First-principles data

crystal & symmetry & system & functional & remark & result \\
\hline
bare Cu(111) & - & reaction Si(nPr)(OMe)3 → C6H15O3Si* + H* (by C-H scission; Si(nPr)(OMe)3 = trimethoxy(propyl)silane), 1.48 nm² cell & optB88-vdW//r2SCAN+rVV10 & r2SCAN+rVV10 missed its lab check on barriers & activation barrier (from the adsorbed state) 1.56 eV; transition-state energy (relative to the separated reactants) 0.47 eV \\
gas-phase dissociation Al(iPr)2⁺ → Al(iPr) + iPr⁺ & - & - & ωB97M-V//ωB97X-D3(BJ) & not checked against measurements & dissociation energy at 0 K 2.77 eV \\
hydrogenated amorphous silicon carbonitride (SiCN:H) with 39% H (modelled as Si36N22C28H54) & - & one CO2 molecule, at one cell's bottleneck, centred 1.9 Å from the nearest atom of the undisturbed glass, closest contact C to H 2.02 Å, at the transition state & r2SCAN+rVV10 & the glass is a bond-switching model; for the intact gas, which may also react with the glass & harmonic wavenumber of the guest with the glass held still (7th highest mode) 150 cm-1; harmonic wavenumber of the guest with the glass held still (8th highest mode) 110 cm-1 \\
EtNH2 adsorbed on fluorinated α-Al2O3(0001), with 15.3 bridging F per nm² & - & coverage 0.73 per nm², intact & r2SCAN+rVV10 & - & shortest nonbonded distance from adsorbate N to surface Al 3.21 Å \\
a free-standing (-101) film of 8 cation layers cut from monoclinic (P21/c) HfO2 & - & at -1.5% biaxial strain, bare & one-shot HSE06 on r2SCAN+rVV10 orbitals and geometries & this method missed its lab check; the k-mesh can miss a band edge & ionisation energy (from the bulk band edge, mean of both faces) 7.62 eV \\
Ruddlesden-Popper Sr2TiO4 with 2 Pb for Sr in 4 formula units & - & lowest arrangement found, stress-free, space group P-1, the ideal Ruddlesden-Popper cell's axes a ≤ b, single domain at 0 K and fixed strain & PBEsol & the same calculation in r2SCAN+rVV10 missed its lab check & mean static permittivity 57.6; static permittivity along a 97.0; static permittivity along b 49.5; static permittivity along c 26.2 \\
third transition state in the aqueous cleavage of the Si-N bond of SiF3-NHSiH3 (a cluster model of silicon nitride) by HF with HCl & - & 3 further explicit waters, etchant at 1 mol/L, its parts already together, associative path; at this point: Si-O forms and H transfer & B3LYP-D4/C-PCM & - & Si-N distance (bond to the leaving group) 1.926 Å; magnitude of the imaginary frequency 75 cm-1; Si-O distance (forming bond) 3.071 Å; angle between the forming bond and the bond to the leaving group 85 degrees \\
bare Mo(110) slab & - & C atom (in C5H5Co; bonded to H, 2 C and Co; one of 5 alike) of the adsorbed product of the step Co(C5H5)(CO)* → Co(C5H5)* + CO* (earlier: CoCp(CO)2 dissociates at its bond to CO), coverage 0.89 per nm² & RPBE ΔSCF on r2SCAN+rVV10 geometries & its lab check passed, but had no case like this; the product may have lower forms & core-level C 1s binding energy (from the Fermi level, calibrated to one measured line) 284.25 eV \\
the gas-phase protolysis SiHCl3 + HN(CH3)2 → SiCl3N(CH3)2 + H2 & - & - & transition-state theory with Eckart tunneling on CCSD(T)//ωB97X-D3(BJ) & the same calculation in ωB97M-V missed its lab check on rates & log10 of the rate constant in cm³ molecule⁻¹ s⁻¹ (100 °C, high-pressure limit) -32.2; log10 of the rate constant in cm³ molecule⁻¹ s⁻¹ (200 °C, high-pressure limit) -28.7; log10 of the rate constant in cm³ molecule⁻¹ s⁻¹ (300 °C, high-pressure limit) -26.3; log10 of the rate constant in cm³ molecule⁻¹ s⁻¹ (400 °C, high-pressure limit) -24.6 \\
La-substituted wurtzite GaN (41.7% cation-site substitution) & - & stress-free, one quasi-random Ga28La20N48 cell & r2SCAN+rVV10 & the same calculation in HSE06 missed its lab check & calculated band gap (counting any defect levels) 1.3 eV \\
the gas-phase dissociation SbH2(SH) → SbH(SH) + H & - & - & B2GP-PLYP-D3(BJ)//ωB97X-D3(BJ) & not checked against measurements & bond dissociation energy at 0 K 2.57 eV \\
Ti & P63/mmc & slip by 1/3[1-100] on (0001) & r2SCAN & - & slip vector length 1.695 Å \\
hydroxylated monoclinic ZrO2(-111), with 4.5 bridging OH per nm² & - & tricarbonyl(trimethylenemethane)ruthenium adsorbed, 1.33 nm² cell & transition-state theory on r2SCAN+rVV10 & not checked against measurements & Arrhenius activation energy of molecular desorption (250 °C) 0.67 eV; log10 of the prefactor of molecular desorption in s⁻¹ (250 °C) 17.4; log10 of the rate constant of molecular desorption in s⁻¹ (150 °C) 9.4; log10 of the rate constant of molecular desorption in s⁻¹ (250 °C) 11.0; log10 of the rate constant of molecular desorption in s⁻¹ (350 °C) 12.0; log10 of the rate constant of molecular desorption in s⁻¹ (450 °C) 12.7 \\
W-substitutional Al in freestanding ML 2H-WSe₂ & - & - & rev-vdW-DF2 & such values missed their lab check & transition level above valence band (+1/0) -0.10 eV; transition level below conduction band (+1/0) 1.70 eV; transition level relative to the vacuum level (+1/0) -5.41 eV; transition level above valence band (0/-1) 0.85 eV; transition level below conduction band (0/-1) 0.75 eV; transition level relative to the vacuum level (0/-1) -4.47 eV \\
dissociation of adsorbed Ti(NH₂)I₂ into adsorbed Ti(NH)I₂ and H on the N/Ti-terminated TiN(100) surface & - & - & rev-vdW-DF2 & this method puts whole depositions too far uphill & reaction energy (each species adsorbed separately) 0.40 eV \\
an adlayer of N(CH3)2 on Si-terminated TaSi2(10-12) & - & 1.53 nm² cell & rev-vdW-DF2 & - & work function (0.7 per nm²) 4.40 eV; mean Bader charge per adsorbate (0.7 per nm²) -0.72 e; work function (1.3 per nm²) 3.96 eV; mean Bader charge per adsorbate (1.3 per nm²) -0.74 e; work function (2.0 per nm²) 3.60 eV; mean Bader charge per adsorbate (2.0 per nm²) -0.75 e \\